| Formula | Symmetry | Case | Method | Theoretical electronic band gap [eV] |
|---|---|---|---|---|
| Ru7PdGe4 | P-3m1, trigonal | - | HSE06 | 0.00 |
| Ba3SSe2 | P-3m1 | +2% biaxial strain in the (11-20) plane, other dimensions held | HSE06 | 2.92 |
| Al2Ag2S3Te | C2, monoclinic | under uniaxial strain of +0.8% in the [001] direction | SCAN | 1.99 |
| Ti2PtPdGa2 | P-6m2 | - | optB88-vdW | 0.00 |